Bi₅Na₂Sn (I4/mmm, tetragonal)
functional: WC
remark: doubtful: the cell and its end members may not have kept one structure
energy of mixing from NaSn3 and NaBi3 in the Pm-3m structure: 1.050 meV/atom